First-principles data

According to r2SCAN+rVV10, NaSbF4 in P21/c has a magnitude of C<sub>Q</sub>(Sb) of 436 MHz and a Sb NQR frequency ν<sub>NQR</sub> (highest line) of 128 MHz.
According to DFT (r2SCAN), InVO4 in C2/m has a magnitude of C<sub>Q</sub>(V) of 4.29 MHz and a V NQR frequency ν<sub>NQR</sub> (highest line) of 0.875 MHz.
According to r2SCAN+rVV10, triclinic C<sub>22</sub>H<sub>18</sub>CuN<sub>2</sub>O<sub>18</sub>Yb<sub>2</sub> in P-1 has a magnitude of C<sub>Q</sub>(Cu) of 48.5 MHz and a Cu NQR frequency ν<sub>NQR</sub> (highest line) of 25.2 MHz.
At the DFT (r2SCAN) level, tetragonal Ca1 Ge3 Ru1 in I4mm shows a magnitude of C<sub>Q</sub>(Ru) of 27.7 MHz and a Ru NQR frequency ν<sub>NQR</sub> (highest line) of 8.32 MHz.